Computed values

Formula  Space group  System  Functional  Result
β-MgMoO4  C2/m  Ni substituting for Mo (site 2 of 2), 1 in 4  AM05  net magnetic moment of the simulation cell (spin only) 4 μ_B; maximum site-projected spin moment 1.130 μ_B
K2CdGeSe4(1 0 0) slab  I-42m  7.9 Å film  r2SCAN meta-GGA  E_vac − E_VBM 6.0 eV